DFT results

With B3LYP-D4/C-PCM, we obtain for the transition state in the aqueous cleavage of the Ge-H bond of Ge(SiH3)3-H (a cluster model of SiGe) by water (3 further explicit waters, in pure water, direct path with no adduct; at this point: Ge-O forms, Ge-H breaks and H transfer) a Ge-H bond distance (bond to the leaving group) of 1.800 Å, a magnitude of the imaginary vibrational frequency of 142 1/cm, an internuclear distance of the nascent Ge–O bond of 2.109 Å and an angle between the incoming and leaving groups at the reaction center of 177 deg.
Calculations on the gas-phase reaction Ta(NH2)5 → Ta(NH2)4 + NH2 with a collision-limit estimate on r2SCAN-D4//PBE0-D3(BJ) (remark: not checked against measurements) yield a log10 k$_∞$ (s⁻¹), upper bound, 200 °C of -19.3, a log10 k$_∞$ (s⁻¹), upper bound, 300 °C of -12.8 and a log10 k$_∞$ (s⁻¹), upper bound, 400 °C of -8.2.